formula	symmetry	system	method	remark	result
CH3O adsorbed on Al/Sc-terminated Al3Sc(111)	-	A = 1.16 nm²	rev-vdW-DF2	-	work function Φ at 0.9 nm⁻² 3.98 eV; q_Bader per adsorbate (average, 0.9 nm⁻²) -0.96 e; work function Φ at 3.4 nm⁻² 2.90 eV; q_Bader per adsorbate (average, 3.4 nm⁻²) -0.98 e; work function Φ at 5.2 nm⁻² 2.72 eV; q_Bader per adsorbate (average, 5.2 nm⁻²) -0.92 e
adsorbed layer of Ir atoms on Al/Ir-terminated IrAl(110)	-	A = 1.02 nm²	rev-vdW-DF2	lies above a mixture of thinner and denser layers in rev-vdW-DF2	work function Φ at 3.9 nm⁻² 5.13 eV; q_Bader per adsorbate (average, 3.9 nm⁻²) -0.73 e; work function Φ at 5.9 nm⁻² 5.21 eV; q_Bader per adsorbate (average, 5.9 nm⁻²) -0.58 e; work function Φ at 7.8 nm⁻² 5.41 eV; q_Bader per adsorbate (average, 7.8 nm⁻²) -0.52 e
Os	P6_3/mmc, No. 194	self-supporting film (orientation (0001), thickness 3.02 nm), number of atomic layers N = 14	RPBE on rescaled r²SCAN geometries	this method missed its lab check on elements' work functions	work function 5.15 eV
SiTi	Pnma, No. 62	self-supporting film (orientation (001), thickness 1.25 nm), 20 atomic layers, both surfaces Si/Ti-terminated and cleaved 1.13 Å above the next Si/Ti layer	PBEsol on rescaled r²SCAN geometries	this method missed its lab check on elements' work functions	work function 3.97 eV